Calculated properties

## otherwise H-terminated Si(111), reaction GeH4(g) → GeH3* + H* (dissociative adsorption) at two neighbouring top atoms (bare Si and bare Si), 1.15 nm² surface cell
r²SCAN+rVV10 results
Ge-Si bond length of the newly formed bond in the product: 2.38 Å
H-Si bond length of the newly formed bond in the product: 1.49 Å

## clean Si(001)-(2×1) with one top-layer Sn neighbour that is not bonded to the reaction site, at the nearest like site, reaction GeH4(g) → GeH3* + H* (dissociative adsorption) at the two atoms of one dimer (bare Si and bare Si), 2.36 nm² surface cell
r²SCAN+rVV10 results
Ge-Si bond length of the newly formed bond in the product: 2.37 Å
H-Si bond length of the newly formed bond in the product: 1.49 Å

## clean Si(001)-(2×1) with one top-layer As neighbour that is not bonded to the reaction site, at the nearest like site, reaction GeH4(g) → GeH3* + H* (dissociative adsorption) at the two atoms of one dimer (bare Si and bare Si), 2.36 nm² surface cell
r²SCAN+rVV10 results
Ge-Si bond length of the newly formed bond in the product: 2.37 Å
H-Si bond length of the newly formed bond in the product: 1.49 Å

## Si0.5Ge0.5(100)-(2×1):H (1 H per dimer atom), reaction Si-H* + Ge2H6 → Si-GeH2(GeH3)* + H2, 1.22 nm² supercell
r²SCAN+rVV10 results
remark: one random arrangement of the alloy
length of the new Ge-Si bond in the product: 2.38 Å

## Si0.75Ge0.25(001)-2×1 with H surface coverage, in-plane lattice constant fixed to that of Si (ε = −1.0%), reaction GeH4(g) + H* → GeH3* + H2(g) (exchange with a surface group; the molecule's Ge atom gives one of its own H atoms to the leaving group, and takes the surface's) at a surface Si atom, 2.36 nm² surface cell
r²SCAN+rVV10 results
remark: one random arrangement of the alloy; other bonds change too
Ge-Si bond length of the newly formed bond in the product: 2.37 Å
Ge-H bond length of the newly formed bond in the product: 1.53 Å

## H-passivated Si(001)-2×1, except at the reaction site, with a single subsurface C atom just below that site, reaction Ge2H6(g) → GeH3* + GeH3* (dissociative adsorption) at the two atoms of one dimer (bare Si and bare Si), 2.36 nm² surface cell
r²SCAN+rVV10 results
product Ge–Si distance for the shorter of the two bonds formed in the reaction: 2.37 Å
longer of the two new Ge-Si bond distances in the product: 2.39 Å